DFT results

Calculations on 4H-SiC (space group P6₃mc) with 1.56% of the C atoms replaced by Cd (7.6×10²⁰ cm⁻³) (neutral impurity under periodic boundary conditions, hexagonal-layer site surrounded by 4 Si, site-symmetry group 3m, cell held at the undoped r2SCAN lattice, without spin-orbit coupling) with HSE06 on r2SCAN geometries (remark: not checked against measurements) yield a root-mean-square matrix element for hole scattering by dopants, multiplied by the cell volume, at wavevector transfer 0.59 Å⁻¹ and 0.14 eV from the band edge of 97 eV Å³. With r2SCAN on HSE06 geometries, we obtain for a Cl(i) center in silicon (charge 0, spin 1/2, about C2 symmetry, nucleus: Si with 4 Si at 2.35 to 2.36 Å, 4.46 Å from the atom with the most spin, mean of 2 alike) (remark: the cell is far too small for this state; sensitive to the k-mesh; rough, as it's sensitive to the k-mesh; the isotropic part lacks core polarization) a Si-29 contact hyperfine constant of -14.2 MHz and a silicon-29 dipolar hyperfine coupling constant (A∥ − A_iso)/2 of -0.39 MHz. Calculations on C on the Si sublattice at the Σ3 (111)[1-10] symmetric tilt GB of CaF2-type NiSi2 (replacing Si at the most compressed boundary site, coverage of one solute atom per 0.88 nm²) with r2SCAN (remark: not checked against measurements; the solute relaxes over 1 Å off that site) yield a segregation energy from its most stable form, off the lattice sites beside an empty Si site, in bulk NiSi2 (negative if bound) of 0.12 eV. With PBEsol ΔSCF on r2SCAN geometries, we obtain for a Pb(Mg) center in magnesium oxide (charge +2, atom: O with 5 Mg at 2.12 to 2.17 Å and 1 Pb at 2.14 Å, 2.1 Å from the defect) (remark: such values missed their lab check) an O 1s core-level shift (CLS) referenced to the ideal bulk crystal of 1.38 eV.